DFT results

crystal  symmetry  method  electronic density of states near the Fermi level (within about 0.2 eV) [states/eV per atom]  Fermi velocity averaged over the Fermi surface [10⁵ m/s]
Nb2TiMo  Cmm2  optB88-vdW  1.320  3.397